compound	case	theory	result
Rh in place of one Ru atom 2.2 Å below the Ru/Si-terminated CsCl-type RuSi(110) surface	-	rev-vdW-DF2	height of Rh above the clean surface's top atoms -2.22 Å; displacement of Rh from the lattice site 0.01 Å; distance from Rh to the nearest Si 2.50 Å; distance from Rh to the nearest Ru 2.88 Å; Bader charge of Rh -0.73 e; largest displacement of a host atom 0.08 Å
one rhodium atom incorporated on the platinum sublattice of PtSi at 4.0 Å below the silicon-terminated (011) face	axes b < a < c	rev-vdW-DF2	height of Rh above the clean surface's top atoms -3.96 Å; displacement of Rh from the lattice site 0.02 Å; distance from Rh to the nearest Si 2.37 Å; distance from Rh to the nearest Pt 2.87 Å; Bader charge of Rh -0.76 e; largest displacement of a host atom 0.07 Å
Rh in place of one Pd atom 3.9 Å below the Pd(100) surface	-	rev-vdW-DF2	height of Rh above the clean surface's top atoms -3.88 Å; displacement of Rh from the lattice site 0.00 Å; distance from Rh to the nearest Pd 2.74 Å; Bader charge of Rh 0.11 e; largest displacement of a host atom 0.03 Å